Q: What does DFT (PBEsol) give for alpha-cristobalite silica (remark: doubtful)?
A: The thermal expansion coefficient along the c axis at 300 K is 41.66 10⁻⁶/K.
In experiments on it, the linear thermal expansion coefficient is 52.7 10⁻⁶/K (low cristobalite, along c, 301 to 491 K).